DFT results

Calculations on WC in P-6m2 (WC-type structure, in compression along [10-10], other stresses relaxed) with RPBE yield a true compressive stress (at 0.8% compressive strain) of 4.78 GPa, a true compressive stress (at 2% compressive strain) of 12.3 GPa, a true compressive stress (at 4% compressive strain) of 25.4 GPa, a true compressive stress (at 6% compressive strain) of 39.7 GPa, a true compressive stress (at 8% compressive strain) of 55.0 GPa and a true compressive stress (at 10% compressive strain) of 70.7 GPa.
With RPBE, we obtain for ruthenium monosilicide in No. 221 (in compression along [100], other stresses relaxed) (remark: past the first instability in r2SCAN) a true compressive stress (at 12% compressive strain) of 73.5 GPa, a true compressive stress (at 14% compressive strain) of 85.3 GPa, a true compressive stress (at 16% compressive strain) of 87.7 GPa, a true compressive stress (at 17% compressive strain) of 87.1 GPa and a true compressive stress (at 18% compressive strain) of 83.5 GPa.
With DFT (r2SCAN), we obtain for platinum dialuminide in No. 225 (fluorite-type structure, in compression along [111], other stresses relaxed) (remark: past the first instability in r2SCAN) a true compressive stress (at 8% compressive strain) of 11.9 GPa, a true compressive stress (at 10% compressive strain) of 14.9 GPa, a true compressive stress (at 12% compressive strain) of 18.1 GPa, a true compressive stress (at 14% compressive strain) of 21.2 GPa, a true compressive stress (at 16% compressive strain) of 24.2 GPa and a true compressive stress (at 18% compressive strain) of 27.1 GPa.